DFT results

We ran DFT (r2SCAN) on monoclinic CdCu2GeS3Te (Cm) and found that its cell volume per atom is 21.8 Å³/atom.
Measurements on Cu2MgSe4Si (Pmn21) find a density of 4.676 g/cm³ (orthorhombic, single crystal, calculated from X-ray cell). We ran r2SCAN+rVV10 on wurtz-stannite Cu2MgSe4Si and found that its crystallographic density D_x is 4.74 g/cc, its energy above the convex hull of competing phases is 21 meV atom⁻¹ and its E_coh per atom is 3.83 eV/atom.
When trigonal Cu2PtSc3 (P-3m1) is calculated with DFT (r2SCAN), the compression modulus is 112 GPa.
When tetragonal Al2BiSb (I-42d) is calculated with DFT (r2SCAN), the formation energy from the elements is -0.14 eV/atom.
When the (101) surface of GdB2O4(OH) (P21) is calculated with DFT (r2SCAN), the ionization potential is 6.69 eV.
We ran optB86b-vdW on PbBi4Te7 (P-3m1) and found that its net magnetization is 0.00 Bohr magnetons per atom.
When Cu2GaBS4 (I-4) is calculated with DFT (r2SCAN), the crystallographic density D_x is 4.29 g/cc, the energy above the convex hull of competing phases is 9 meV atom⁻¹ and the E_coh per atom is 4.15 eV/atom.
When the (11-20) face of rhombohedral Ba3MoN3 (R-3) is calculated with DFT (r2SCAN), the surface energy is 0.51 J m⁻².
When the (131) surface of BaPdAs2 (Cmcm) is calculated with DFT (r2SCAN), the surface energy is 0.64 J m⁻².
We ran r2SCAN+rVV10 on the (111) face of monoclinic Ga15Ge4PtSb8Te4 (Cm) and found that its surface energy is 0.76 J m⁻².
We ran r2SCAN+rVV10 on the (201) face of orthorhombic BeP2Zr3 (Pnma) and found that its surface energy is 2.23 J m⁻².
We ran hybrid DFT (HSE06) on MgZnGeS4 (I-4) and found that its calculated minimum direct band gap is 3.22 eV and its calculated E_g (with SOC) is 3.18 eV.
When rhombohedral Bi2Se6Sr3 (R-3m) is calculated with DFT (r2SCAN), the crystallographic density D_x is 5.70 g/cc, the energy above the convex hull of competing phases is 28 meV atom⁻¹ and the E_coh per atom is 3.75 eV/atom.
We ran r2SCAN+rVV10 on BaPt(PO4)2 (C2/m) and found that its G is 42 GPa and its Young's modulus (Y) is 108 GPa.
We ran RPBE on the (001) face of triclinic C3FeO3S (P-1) and found that its E_ads of CH3 (RPBE) is 1.39 eV.
When rhombohedral In3S6Sc (R3) is calculated with the study of doping limits (r2SCAN, against HSE06's band edges), the CBM energy minus n-type Fermi-level pinning energy is -0.17 eV, the p-type Fermi-level pinning energy above the valence-band maximum is 0.79 eV and the doping limit (lesser of n-type and p-type) is -0.17 eV.
When the (100) face of rock-salt HfN is calculated with DFT-PBEsol, the surface energy is 1.71 J m⁻².
We ran DFT (r2SCAN) on monoclinic BBeTa2 (P2_1/m) and found that its cell volume per atom is 12.0 Å³/atom.
We ran r2SCAN+rVV10 on SrLa5Te8 (I-4) (remark: 69% if the elements aren't told apart) and found that its Wulff area ratio A_{hkl}/A_total for the dominant form is 30 %.
We ran r2SCAN+U+rVV10 on orthorhombic MoNbO4 (Cmmm) and found that its formation energy from the elements is -2.57 eV/atom.
We ran DFT (r2SCAN) on the (11-1) face of triclinic Ag9NO11Si2 (P1) (remark: may be polar) and found that its surface energy is 0.45 J m⁻².
We ran fully quasi-harmonic phonons in HSE06 (with r2SCAN's k-mesh correction) on tetragonal F10K4Zn3 (I4/mmm) and found that its average linear thermal expansion coefficient at 300 K (HSE06, full QHA) is 24.5 ×10⁻⁶ K⁻¹.
When the (0001) face of hcp Ru is calculated with the study of adsorption in BEEF-vdW (on RPBE's structures), the BEEF-vdW error estimate for E_ads(H) is 0.08 eV, the BEEF-vdW error estimate for E_ads(S) is 0.21 eV and the σ_BEEF-vdW(ΔE_ads(H) − ΔE_ads(S)) is 0.17 eV.
We ran r2SCAN+rVV10 on Li2Mn3I8 (R-3m) and found that its maximum magnetic moment on an individual atom is 4.54 μ_B, its saturation magnetisation μ_0M_s is 0.00 T and its E(lowest non-FM order) − E(FM) is -3 meV per magnetic atom.